{"formula": "LuScO3", "sg": "P63cm, #185", "xc": "PBE0", "static dielectric constant κ": 15.3}
{"formula": "NiNb2O6", "sg": "P42/n", "xc": "r²SCAN+U, with HSE06's ε∞", "static dielectric constant κ": 29.4, "experimental value": "NiNb2O6 (Pbcn): static permittivity = 21 (ceramic, at 6.5 GHz)"}
{"formula": "brannerite-type MnV2O6", "sg": "C2/m, #12", "xc": "PBEsol+U", "static dielectric constant κ": 21.9}
{"formula": "NaScTi2O6", "sg": "R-3, #148", "xc": "PBE0", "static dielectric constant κ": 19.7}
{"formula": "LiInO2", "sg": "Pna21, #33", "xc": "DFT (r2SCAN)", "static dielectric constant κ": 7.9}
{"formula": "NaLi7Zn4Se4S4", "sg": "P3m1", "xc": "DFT (r2SCAN)", "static dielectric constant κ": 11.5}
{"formula": "BAsO3", "sg": "Cc, #9", "xc": "DFT (r2SCAN)", "static dielectric constant κ": 4.8}
{"formula": "ThHf2O6", "sg": "C2/m, #12", "xc": "PBE0", "static dielectric constant κ": 16.6}
{"formula": "NaBaMgGaSe4", "sg": "I-4, #82", "xc": "DFT (r2SCAN)", "static dielectric constant κ": 10.3}
{"formula": "Ga4GeTe4", "sg": "I-4", "xc": "r²SCANh", "static dielectric constant κ": 12.4}
{"formula": "PbGeTe2", "sg": "R3m, #160", "xc": "r²SCAN+rVV10", "static dielectric constant κ": 292.1}
{"formula": "TaVO5", "sg": "Cc, #9", "xc": "r²SCAN+U+rVV10", "static dielectric constant κ": 30.8}